Q: What does r²SCAN+rVV10 give for one S atom on free-standing monolayer 1H-MoS2 with O in place of one S of the upper face (final site for approach from above)?
A: The harmonic wavenumber of the guest with the sheet held still (highest mode) is 454 cm-1 and the harmonic wavenumber of the guest with the sheet held still (2nd highest mode) is 111 cm-1.